DFT results

According to PBE, RuPt (space group C2/m) (remark: doubtful: it includes the strain energy of another functional's geometry) has an alloy formation energy referenced to the P63/mmc phases of ruthenium and platinum of 52.82 meV atom⁻¹. According to SevenNet-0 (machine-learned potential), orthorhombic Ru3Pt (space group Imm2, no. 44) has an alloy formation energy referenced to the P63/mmc phases of ruthenium and platinum of 8.027 meV atom⁻¹.